According to PBE+D3(BJ), trigonal Al4TeSeS2 (P3m1) (+3% uniaxial strain along [11-20]) has an E_strain of 5.267 meV atom⁻¹ and a tension-positive uniaxial stress of 2.363 GPa.
According to SevenNet-0 (machine-learned potential), C40 VSi2 (P6_422) (-0.8% uniaxial strain along [11-20]) has an E_strain of 0.379 meV atom⁻¹ and a tension-positive uniaxial stress of -1.183 GPa.
At the PET-OMAD-S (machine-learned potential) level, monoclinic TaNO (C2/m) (+1.6% biaxial strain in the (001) plane, other dimensions held) shows an E_strain of 11.60 meV atom⁻¹ and an average of the two in-plane principal stresses (tension taken as positive) of 8.354 GPa.
At the rigid-ion Morse (force field) level, Ge3SiO8 (P2/m) (-0.8% uniaxial strain along [001]) shows an E_strain of 0.623 meV atom⁻¹ and a tension-positive uniaxial stress of -2.790 GPa.
At the DFT-PBE level, monoclinic In2GaAl3N6 (Cm) (-2.4% biaxial strain in the (001) plane) shows an E_strain of 14.15 meV atom⁻¹ and an average of the two in-plane principal stresses (tension taken as positive) of -7.693 GPa.
At the DFT-PBEsol level, a 2D sheet of PbO (+1% biaxial strain in its plane) shows an E_strain of 0.950 meV atom⁻¹ and a mean in-plane 2D stress (positive = tensile) of 0.544 N/m.
According to PET-MAD-S 1.6 (machine-learned potential), Al5PAs2Sb2 (Cm) (-2.4% uniaxial strain along [001]) has an E_strain of 5.220 meV atom⁻¹ and a tension-positive uniaxial stress of -2.784 GPa.
According to MACE-MPA-0 (machine-learned potential), triclinic CaZrC4 (P-1) (+3.6% biaxial strain in the (001) plane, other dimensions held) has an E_strain of 23.60 meV atom⁻¹ and an average of the two in-plane principal stresses (tension taken as positive) of 7.139 GPa.
According to PET-OMAD-S (machine-learned potential), 2H-GaP (+0.75% biaxial strain in the (0001) plane) has an E_strain of 1.248 meV atom⁻¹ and an average of the two in-plane principal stresses (tension taken as positive) of 1.312 GPa.
At the MEAM (force field) level, orthorhombic Fe2Co3Ni3 (Pmmm) (-2.4% uniaxial strain along [100]) shows an E_strain of 3.728 meV atom⁻¹ and a tension-positive uniaxial stress of -4.321 GPa.
According to PET-MAD-S 1.6 (machine-learned potential), monoclinic Au3CuSn4 (P2/m) (-2.4% biaxial strain in the (010) plane) has an E_strain of 9.446 meV atom⁻¹ and an average of the two in-plane principal stresses (tension taken as positive) of -3.007 GPa.
According to non-SCC DFTB (tight binding), monoclinic SiO2 (C2/c) (+0.8% uniaxial strain along [001]) has an E_strain of 0.104 meV atom⁻¹ and a tension-positive uniaxial stress of 0.307 GPa.
At the PET-OMat-S (machine-learned potential) level, tetragonal Ni3Hg2Ga (P4/mmm) (+1.5% uniaxial strain along [110], other dimensions held) shows an E_strain of 1.790 meV atom⁻¹ and a tension-positive uniaxial stress of 2.580 GPa.
According to MEAM (force field), rhombohedral Pd4Ni3 (R-3m) (+2% biaxial strain in the (0001) plane) has an E_strain of 9.843 meV atom⁻¹ and an average of the two in-plane principal stresses (tension taken as positive) of 5.566 GPa.
According to PET-OMAD-S (machine-learned potential), trigonal MgZn2O3 (P3m1) (+1.5% biaxial strain in the (0001) plane) has an E_strain of 3.223 meV atom⁻¹ and an average of the two in-plane principal stresses (tension taken as positive) of 2.857 GPa.
According to PET-MAD-S 1.6+D3(BJ) (machine-learned potential), willemite-II Si3N4 (I-43d) (+2.4% uniaxial strain along [001]) has an E_strain of 4.047 meV atom⁻¹ and a tension-positive uniaxial stress of 5.823 GPa.
According to PET-OMat-S (machine-learned potential), NiAs-type MnSe (+2% biaxial strain in the (0001) plane, other dimensions held) has an E_strain of 4.524 meV atom⁻¹ and an average of the two in-plane principal stresses (tension taken as positive) of 1.810 GPa.
According to DFT-PBE, monoclinic GeSi3 (P2/m) (+1% uniaxial strain along [100], other dimensions held) has an E_strain of 1.241 meV atom⁻¹ and a tension-positive uniaxial stress of 1.868 GPa.
At the DFT (r2SCAN) level, Pb8Se7Te (C2/m) (+2% biaxial strain in the (100) plane, other dimensions held) shows an E_strain of 7.862 meV atom⁻¹ and an average of the two in-plane principal stresses (tension taken as positive) of 2.050 GPa.
According to GFN1-xTB (tight binding), monoclinic GaAl7As8 (C2/m) (-0.75% uniaxial strain along [100]) (remark: doubtful: it relaxed to a cell whose proportions differ from the given one's by over 8%) has an E_strain of 0.122 meV atom⁻¹ and a tension-positive uniaxial stress of -1.008 GPa.
At the DFT-PBEsol level, tetragonal SrTiO3 (+3% shear strain between [110] and [001]) shows an E_strain of 3.258 meV atom⁻¹ and a tangential stress of 3.109 GPa.
According to PET-OMat-S (machine-learned potential), trigonal InGaAlSb3 (P3m1) (+2.25% uniaxial strain along [1-100]) has an E_strain of 3.051 meV atom⁻¹ and a tension-positive uniaxial stress of 1.355 GPa.
At the DFT-PBEsol level, tetragonal W7Mo (P-4m2) (+2% uniaxial strain along [110]) shows an E_strain of 6.135 meV atom⁻¹ and a tension-positive uniaxial stress of 5.994 GPa.
At the MACE-MPA-0 (machine-learned potential) level, rhombohedral In2GaAlO6 (R3) (+1.6% biaxial strain in the (0001) plane) shows an E_strain of 6.520 meV atom⁻¹ and an average of the two in-plane principal stresses (tension taken as positive) of 5.737 GPa.